{"formula": "AuCuSn2", "sg": "P-3m1", "case": "(10-10) surface plane, t_film = 11.2 Å", "xc": "PBE", "specific surface energy [J/m2]": 0.63}
{"formula": "Au", "sg": "Fm-3m", "case": "(1 1 1) surface plane, t_film = 7.1 Å", "xc": "WC", "electronic DOS in a window of about ±0.2 eV centered on the Fermi energy [states/eV per atom]": 0.318}
{"formula": "Y3Sc4N7", "sg": "C2/m", "xc": "PET-OMat-S (machine-learned potential)", "ΔHf [eV atom⁻¹]": -1.84}
{"formula": "Pt2SSe2Te", "sg": "Cm", "case": "(010) surface, 7.6 Å film", "xc": "PBEsol", "average nearest-neighbor distance ⟨dNN⟩ [Å]": 2.410, "height difference between the highest and lowest nuclei in the film [Å]": 6.245, "shortest interatomic distance d_min [Å]": 2.261}
{"formula": "SrAgAs", "sg": "P63/mmc", "case": "Pb substituting for Ag, 1 in 8", "xc": "r2SCAN", "remark": "doubtful: the moment doesn't fit the electron count, so bands are partly filled on this k-mesh", "cell spin magnetic moment [Bohr magnetons]": 0.629, "maximum atom-resolved spin moment [Bohr magnetons]": 0.111}
{"formula": "monoclinic HfO2", "sg": "P2_1/c", "case": "(0 0 1) surface plane, t_film = 10.5 Å", "xc": "HSE06", "remark": "doubtful: the cells may differ in a second way, such as a distortion that only some of them made, so their differences needn't come from the stated change", "VBM depth below vacuum [eV]": 8.27}
{"formula": "O3Re", "sg": "R-3m", "xc": "PBEsol", "electronic DOS in a window of about ±0.4 eV centered on the Fermi energy [states/eV per atom]": 0.208}
{"formula": "Na3AsSe4", "sg": "P-421c", "case": "(100) surface, 11.1 Å film", "xc": "PBE", "electron affinity (EA) [eV]": 4.63}
{"formula": "O4TaY", "sg": "P2_1/c", "case": "(0 1 0) surface plane, t_film = 7.4 Å", "xc": "revTPSS", "remark": "doubtful: it includes the strain energy of another functional's geometry", "specific surface energy [J/m2]": 1.04}
{"formula": "WMo2Si6", "sg": "C222", "case": "(001) surface, 13.2 Å film", "xc": "PBEsol", "specific surface energy [J/m2]": 2.20}
{"formula": "ordered Ba0.5Sr0.5O", "sg": "P4/mmm", "case": "(1 1 0) surface plane, t_film = 10.9 Å", "xc": "HSE06@PBE", "theoretical Eg [eV]": 3.28}
{"formula": "ordered AlP0.4As0.6", "sg": "I-4m2", "case": "(1 0 0) surface plane, t_film = 7.9 Å", "xc": "HSE06", "electron affinity (EA) [eV]": 4.12}
{"formula": "Bi3Na", "sg": "P6_3/mmc", "case": "(0001) surface plane, t_film = 5.6 Å", "xc": "AM05", "specific surface energy [J/m2]": 0.33}
{"formula": "AlO6Sc3", "sg": "R3", "xc": "PBEsol", "cell volume per atom [Å^3/atom]": 10.7}
{"formula": "ordered Mg0.5Zn0.5Ga2O4", "sg": "F-43m", "case": "neutral oxygen vacancy (VO) (next to 3 Ga and 1 Mg), 28 atoms per supercell, pure elements as reference", "xc": "SevenNet-0 (machine-learned potential)", "formation energy [eV]": 6.12}
{"formula": "InAl2N3", "sg": "Cmc21", "case": "C substituting for N (3-fold site), 16.7% C", "xc": "PBE", "unit cell dimension a [Å]": 9.865, "b [Å]": 5.683, "c-axis lattice parameter [Å]": 5.356, "average nearest-neighbor distance at the 3-coordinate dopant site [Å]": 1.996, "relative variation of the volume per atom [%]": 2.875}